Computed values

Within PBEsol ΔSCF on HSE06 geometries, an O atom (bonded to 3 Zr at 2.04 to 2.09 Å; 2.3 Å from the defect's centre; 4.2 Å into the amorphous ZrO2 from the interface) at interstitial H (charge -1; 2.0 Å into the amorphous ZrO2 from the interface) in a stack of a-ZrO₂ on a-Al₂O₃ (remark: atoms' shifts narrowly missed their lab check; one small model of the interface) is found to have an O 1s binding energy shift with respect to the same atom without the defect of -0.22 eV, an initial-state contribution to the O 1s core-level shift relative to the same atom without the defect of -0.21 eV and an O 1s chemical shift due to final-state effects, relative to the same atom in the defect-free system of -0.01 eV.
Within HSE06 on r²SCAN geometries, an O atom (bonded to 3 Ga; 2.59 Å from the defect) at an O vacancy holding one H (charge -1; as H on metal; the missing O was bonded to 3 Ga; nearest metals Ga at 1.5 Å, Ga at 1.8 Å, Ga at 2.2 Å, Ga at 3.3 Å and Ga at 3.4 Å) in Ga₂O₃ in the amorphous phase (remark: such values missed their lab check; a learned potential made the glass; metals trap two of the electrons) is found to have an electric quadrupole coupling constant C_Q of the O-17 nucleus of 5.87 MHz.
Within HSE06, an Al–N defect pair (Al_Hf–N_O) in hafnium zirconate (Pc, monoclinic) (polar orthorhombic phase, Hf and Zr in alternate (001) planes, charge +1, spin 1/2, on the O site with 2 Hf and 1 Zr at a mean 2.11 Å, about C1 symmetry, nucleus: Zr with 6 O at 2.03 to 2.22 Å and 1 N at 2.36 Å, 2.36 Å from the atom with the most spin) (remark: the isotropic part lacks core polarization) is found to have a ⁹¹Zr dipolar hyperfine term T (A∥ = a_iso + 2T) of 0.49 MHz.
Within PBEsol + harmonic transition-state theory on rescaled r²SCAN geometries and vibrations, C migration by the interstitial mechanism in Ta2N (P-31m) (at rest C takes a site of N and pushes that atom out, in the fastest direction, within the (001) plane, under 1 bar each of CH4 and H2, as if the solution stayed dilute and no compound formed) (remark: not checked against measurements; the lowest interstitial has a host atom off its site, which may take a high barrier to reach; in the undisturbed crystal it would dissolve less, bind to vacancies more strongly and perhaps move faster; reaching this path from the most stable site may cost more; beyond the dilute limit, so only a formal value) is found to have a log10 permeability in atoms/(m·s) at 400 °C of -2.4 and a log10 permeability in atoms/(m·s) at 800 °C of 8.7.
Within HSE06, Li on Al's site next to Zn on Al's site in wurtzite AlN (P63mc) (charge -1, spin 1, about Cs symmetry, nucleus: Zn with 4 N at 1.98 to 2.04 Å, part of the defect, 3.16 Å from the atom with the most spin) is found to have an eQV_zz/h (⁶⁷Zn) of 13.1 MHz, an electric field gradient asymmetry parameter of 0.63, a spin-up minus spin-down electron count in the atom's Voronoi cell of 0.017 electrons, a site-projected net spin of s character (PAW sphere) of -0.006 electrons, a p-orbital spin population in the atom's PAW sphere of -0.002 electrons and a d-orbital spin population in the atom's PAW sphere of 0.028 electrons.
Within r2SCAN, tellurium replacing germanium at the Shockley partial of 30° character in germanium (Fd-3m, cubic) (Burgers vector 1/6⟨112⟩, line along ⟨110⟩, glide plane (111), core structure: glide set, with its core atoms paired along the line, one defect per 16.1 Å of line) (remark: this method missed its lab check in Si) is found to have an Eb to the dislocation (Eb > 0 attractive), EF − E_VBM = 0.09 eV of 0.57 eV and an Eb to the dislocation (Eb > 0 attractive), EF − E_VBM = 0.23 eV of 0.85 eV.
An O atom (bonded to 1 Ga and 2 Zn; 3.63 Å from the defect) at an O vacancy holding one H (charge +1; as H on metal; the missing O was bonded to 2 Ga and 2 Zn; nearest metals Ga at 1.7 Å, Ga at 2.2 Å, Zn at 2.5 Å, Zn at 2.5 Å and Zn at 2.9 Å) in amorphous Ga-Zn oxide (Ga:Zn = 2:1) was studied in LAK on r²SCAN geometries (remark: such values missed their lab check; a learned potential made the glass), where its electric quadrupole coupling constant C_Q of the O-17 nucleus equals 5.01 MHz.
Within optB86b-vdW on r²SCAN geometries, Zn diffusion via vacancies in rhodium monosilicide (Pnma, orthorhombic) (at a Si lattice site with a paired Si vacancy, cell axes ordered b < a < c, rich limits bounded by the pure elements or by spontaneously forming vacancies, no competing compounds included) (remark: the same calculation in r2SCAN missed its lab check; diffusion in real samples may be far faster) is found to have a Rh-rich activation energy for diffusion via equilibrium vacancies of 2.11 eV and a Si-rich activation energy for diffusion via equilibrium vacancies of 3.68 eV.
One HF molecule in As₂Se₃ glass (at the transition state in the bottleneck of one simulation cell, centered 2.24 Å from the nearest atom of the unperturbed glass, shortest contact H···Se 2.04 Å) was studied in r²SCAN+rVV10 (remark: a learned potential made the glass; a lower path may be missing), where its total Bader charge of the molecule equals -0.12 e, its molecular bond length equals 0.971 Å, its greatest distance moved by any atom of the glass equals 0.78 Å and its strain energy stored in the glass equals 0.44 eV.
The ligand transfer F* + AlCl(CH3)2 → Cl* + AlF(CH3)2, which hands Cl to a top Al atom (originally bonded to 4 F and 2 O) on glassy AlOF (1.39 nm² supercell) was studied in HSE06-D3(BJ)//r²SCAN+rVV10 (remark: r2SCAN+rVV10 missed its lab check on barriers; a higher saddle may lie on the way; a lower path may exist; a more strongly bound state lies off this path; one site of one small amorphous model; the barrier may be largely the molecule's release from another site; the starting site has a lower form), where its overall activation energy with desorption included, taken as the largest climb from any state to a later one equals 2.17 eV.
Within ωB97X-D3(BJ), an intermediate of the gas-phase ligand exchange WOCl4 + Ga(CH3)3 → WO(CH3)Cl3 + Ga(CH3)2Cl (singlet, with both the old and the new bonds) is found to have a r(Ga–Cl) for the bond made in the reaction of 2.42 Å and a Ga-Cl Mayer bond order (bond formed by the reaction) of 0.35.
The reaction H2O → OH* + H* (dissociative adsorption) on bare Cu(100) (1.01 nm² cell) was studied in rev-vdW-DF2//r²SCAN+rVV10 (remark: r2SCAN+rVV10 missed its lab check on barriers), where its activation barrier from the adsorbed state equals 0.87 eV, its ETS relative to separated reactants equals 0.53 eV and its reverse barrier equals 0.81 eV.